Computed values

Calculations on gaseous SbH2(NEtMe) (name: (ethylmethylamido)dihydridoantimony) with ωB97X-D3(BJ) yield a center-to-ligand d_min(Sb–H) of 1.706 Å, a longest center-to-ligand Sb–H distance of 1.721 Å, a Sb–N separation of 2.017 Å, a θ_H-Sb-H of 91 deg, a H-Sb-N bond angle (min.) of 94 deg and a largest ∠H–Sb–N of 98 deg.
Calculations on gaseous SbH2(vinyl)⁻ (doublet, anion of: dihydrido(vinyl)antimony) with ωB97X-D3(BJ) (remark: the ion is at best metastable) yield a center-to-ligand d_min(Sb–H) of 1.843 Å, a longest center-to-ligand Sb–H distance of 1.853 Å, a centre-to-ligand Sb–C distance of 2.158 Å, a C-Sb-H bond angle (min.) of 83 deg, a largest ∠C–Sb–H of 84 deg and a θ_H-Sb-H of 131 deg.